{"formula": "V on BeTe(001)", "xc": "r²SCAN", "interface energy [J/m²]": 1.01}
{"formula": "Ru2B3/β-Ga2O3 (-201) Schottky contact", "xc": "r²SCAN", "interface energy [J/m²]": 0.45}
{"formula": "AuSn/InGaP2 (001) Schottky contact", "xc": "r²SCAN", "interface energy [J/m²]": 0.58}
{"formula": "V2Ga5 on ZnO(000-1)", "xc": "r²SCAN", "interface energy [J/m²]": 1.28}
{"formula": "V5Si3 on Si(110), with segregated Sr", "xc": "r²SCAN", "interface energy [J/m²]": 1.21}
{"formula": "AuCu/α-Ga2O3 (11-20) Schottky contact", "xc": "r²SCAN", "interface energy [J/m²]": 1.72}
{"formula": "TaC/diamond (001) Schottky contact", "xc": "r²SCAN", "interface energy [J/m²]": 5.15}
{"formula": "YAu/GaN (000-1) Schottky contact", "xc": "r²SCAN", "interface energy [J/m²]": 0.68}
{"formula": "Yb3Si5 on ZnO(0001)", "xc": "r²SCAN", "interface energy [J/m²]": -2.66}
{"formula": "Os on α-Ga2O3(11-20)", "xc": "r²SCAN", "interface energy [J/m²]": 3.38}
{"formula": "Au/CdSe (000-1) Schottky contact", "xc": "r²SCAN", "interface energy [J/m²]": 0.56}
{"formula": "ScNi/6H-SiC (0001) Schottky contact", "xc": "r²SCAN", "interface energy [J/m²]": 1.07}
{"formula": "TaNi3/GaN (000-1) Schottky contact", "xc": "r²SCAN", "interface energy [J/m²]": 2.57}
{"formula": "NiAs/Ge (110) Schottky contact", "xc": "r²SCAN", "interface energy [J/m²]": 0.71}
{"formula": "K/Ga2AsSb (001) Schottky contact", "xc": "r²SCAN", "interface energy [J/m²]": -0.73}
{"formula": "WIr3/6H-SiC (0001) Schottky contact", "xc": "r²SCAN", "interface energy [J/m²]": 0.84}
{"formula": "CaMg2 on AlN(0001)", "xc": "r²SCAN", "interface energy [J/m²]": 1.22}
{"formula": "Cr3Ge on In2AsP(001)", "xc": "r²SCAN", "interface energy [J/m²]": 1.48}
{"formula": "Pt3In on O-terminated diamond(001)", "xc": "r²SCAN", "interface energy [J/m²]": -0.37}
{"formula": "VPd3/AlGaN2 (000-1) Schottky contact", "xc": "r²SCAN", "interface energy [J/m²]": 1.53}
{"formula": "TiSi/diamond (001) Schottky contact", "xc": "r²SCAN", "interface energy [J/m²]": 2.94}
{"formula": "ZrSi/Si (001) Schottky contact, with P segregation", "xc": "r²SCAN", "interface energy [J/m²]": 1.40}
{"formula": "Ta2Co on ZnTe(001)", "xc": "r²SCAN", "interface energy [J/m²]": 1.13}
{"formula": "ScIr2/β-Ga2O3 (001) Schottky contact", "xc": "r²SCAN", "interface energy [J/m²]": -0.94}